Compound  Symmetry  Functional  Result
triclinic K2TaI2Br4  No. 2  r²SCAN+rVV10  VBM-referenced center of mass of the occupied Br 4p partial DOS -3.72 eV
monoclinic MgNiIn3  No. 11  r²SCAN  small-sphere absorption in water over the 400–700 nm range 12 μm²/μm³; small-sphere absorption in water over the 700–1350 nm range 3.1 μm²/μm³
monoclinic Nb2(PO4)3  No. 15  r²SCAN  magnetic moment per atom 0.06 μB per atom
tetragonal Rb2TeF6  No. 87  r²SCAN shifted to the HSE06 gap  long-wavelength refractive index 1.54; optical dielectric constant 2.38; n at 589 nm 1.57; long-wavelength Δn 0.005; Δn(589 nm) 0.006; V-number 30
monoclinic Ca8IrBi2  No. 12  r²SCAN  volume 32.1 Å³/atom
orthorhombic Sr2CaTe3  No. 71  r²SCAN+rVV10  mean Sr Bader volume 20.3 Å3; mean Ca Bader volume 15.4 Å3; mean Te Bader volume 52.0 Å3
monoclinic RbCuFe(PO4)2  No. 14  r²SCAN+U  nearest-neighbour P–O distance 1.51 Å; nearest-neighbour Cu–O distance 1.92 Å; nearest-neighbour Fe–O distance 1.95 Å; nearest-neighbour Rb–O distance 2.89 Å
monoclinic Rb2AgYF6  No. 14  r²SCAN  electric field gradient Vzz at Y 0.64 ×10²¹ V/m²; Y-site field-gradient asymmetry parameter 0.34
cubic FeRh6Ir  No. 225  r²SCAN  3d-projected local density of states at the Fermi level per eV per iron atom 0.45; 4d-projected local density of states at the Fermi level per eV per rhodium atom 0.83; 5d-projected local density of states at the Fermi level per eV per iridium atom 0.92
rhombohedral Na6TiCl8  No. 166  r²SCAN+U  number of 3d electrons per titanium atom in filled states 2.6; VBM-referenced center of mass of the occupied Ti 3d partial DOS -1.22 eV; number of 3p electrons per chlorine atom in filled states 5.7; VBM-referenced center of mass of the occupied Cl 3p partial DOS -4.11 eV
tetragonal LaAuAl6  No. 123  r²SCAN  ρλ product along the least favorable axis 30.9 ×10⁻¹⁶ Ω m²
Zr2PdBe2  P4/mbm  r²SCAN  volume 15.3 Å³/atom
Li5Pt2Si  P-4m2  r²SCAN  unscreened intraband plasma energy 4.76 eV; smallest principal Drude plasma energy ħω_p 3.67 eV; position of the lowest plasmon resonance 12.61 eV; LSPR quality factor −ε′/ε″ (λ = 633 nm) 1.1; total solar absorptance of an opaque surface 32 %; luminous transmittance of a 10 nm thick film 40 %
orthorhombic RbURuO6  No. 74  r²SCAN  magnetic moment per atom 0.00 μB per atom
C13H6F5NO2  P-1  r²SCAN+rVV10 shifted to the HSE06 gap  589 nm refractive index for polarization 49° off the c-axis 1.46; n (λ = 589 nm, E at 33° to a) 1.98; 589 nm refractive index along an indicatrix axis inclined at 41° to b 2.19
Ag6MnCl12  R-3  r²SCAN+U+rVV10  mean Ag Bader volume 18.2 Å3; mean Mn Bader volume 10.0 Å3; mean Cl Bader volume 25.9 Å3